Simulation summary

When orthorhombic SrCaAgAu in #38 is calculated with r2SCAN, the real permittivity ε′ at 633 nm is -5.2 and the imaginary part of the dielectric constant at a wavelength of 633 nm is 11.
We ran r2SCAN on tetragonal VFe6Ge in #123 and found that its magnetic moment per atom is 1.58 μ_B/atom.